First-principles data

Sc4InN5 (I4/mmm), +2% uniaxial strain along [110] by DFT-PBEsol => average transverse strain -0.451 %
rhombohedral Ag1 Br2 Cu1 (R3m), +1.5% [0001] uniaxial strain by DFT-PBE => average transverse strain -0.639 %
trigonal Hf1 S1 Se3 V1 (P3m1), -2% [11-20] uniaxial strain by PBE+D3(BJ) => average transverse strain 0.436 %
tetragonal Ba1 Hf2 O6 Sr1 (P4/mmm), +0.5% [001] uniaxial strain by DFT-r2SCAN => average transverse strain -0.095 %
Mn3Fe3Ge2 (P-6m2), -3% uniaxial strain along [0001] by DFT-PBEsol => average transverse strain 0.976 %
B2AsSb (R3m), +2% uniaxial strain along [0001] by DFT-PBEsol => average transverse strain -0.233 %
CuPt-ordered GaAlAs2 (R3m), -1.5% uniaxial strain along [1-100] by DFT-PBE => average transverse strain 0.361 %
LaCu2Sn2 (P4/nmm), +3% uniaxial strain along [001] by DFT-r2SCAN => average transverse strain -0.994 %
rhombohedral Al1 O3 Sc1 (R32), +1.5% [0001] uniaxial strain by DFT-PBEsol => average transverse strain -0.350 %
hexagonal Mo1 S4 Ti1 (P-6m2), -0.75% [1-100] uniaxial strain by PBE+D3(BJ) => average transverse strain 0.155 %
Ta3NbRu4 (I4/mmm), +2.4% uniaxial strain along [001] by DFT-PBE => average transverse strain -0.796 %
trigonal S7 Se1 Sn2 V2 (P3m1), -1% [11-20] uniaxial strain by PBE+D3(BJ) => average transverse strain 0.273 %
tetragonal Ru1 Ta2 W1 (P4/mmm), -1.5% [110] uniaxial strain by DFT-PBEsol => average transverse strain 0.516 %
α-Ga2O3 (R-3c), +1.2% [11-20] uniaxial strain by DFT-PBEsol => average transverse strain -0.346 %
trigonal C2 Ge1 Si2 Sn1 (P3m1), -0.8% [11-20] uniaxial strain by DFT-PBEsol => average transverse strain 0.189 %
trigonal Cd1 S4 Se2 Zn5 (P3m1), +0.8% [1-100] uniaxial strain by DFT-PBE => average transverse strain -0.227 %